DFT results

Calculations on Y2Zn3Ga (space group Pmm2) with r2SCAN yield a shear modulus of 54.7 GPa, a Young's modulus of 133 GPa, a Poisson ratio of 0.21, a density of 6.13 g/cm³, a hydrostatic bulk modulus of 75.5 GPa and a universal anisotropy index of 0.40.
Calculations on CuMnTiS4 (space group Imma) with r2SCAN yield a shear modulus of 34.4 GPa, a Young's modulus of 91.3 GPa, a Poisson ratio of 0.33, a density of 3.94 g/cm³, a hydrostatic bulk modulus of 88.0 GPa and a universal anisotropy index of 0.54.
With r2SCAN, we obtain for Ca₂GaIrO₆ (space group P2₁/c) a shear modulus of 78.4 GPa, a Young's modulus of 205 GPa, a Poisson ratio of 0.31, a density of 6.50 g/cm³, a hydrostatic bulk modulus of 181 GPa and a universal anisotropy index of 0.17.
Calculations on ordered Mg₀.₅Zn₀.₅In (space group R3m) with r2SCAN yield a shear modulus of 16.9 GPa, a Young's modulus of 45.3 GPa, a Poisson ratio of 0.34, a density of 6.00 g/cm³, a hydrostatic bulk modulus of 47.1 GPa and a universal anisotropy index of 0.37.